Calculated properties

YbMgSn (P6̄2m) was studied in TASK (remark: 4f levels left out), where its calculated electronic band gap equals 0.23 eV.
Ge4Se3Te (P21/m) was studied in HSE06 hybrid DFT (remark: doubtful: it includes the strain energy of another functional's geometry), where its E_form equals -0.15 eV per atom.
The (110) surface of Ta4W3Mo4 (C2/m) (8.9 Å film) was studied in PET-OMAD-S (machine-learned potential), where its surface energy per unit area equals 3.17 J/m^2.
Within HSE06 hybrid DFT, Sr₃CaIrO₆ (R3̄c) is found to have a calculated largest gap near EF of 2.591 eV, a calculated electronic gap between occupied and empty levels of 0.998 eV and a maximum site-projected spin moment of 0.698 μ_B.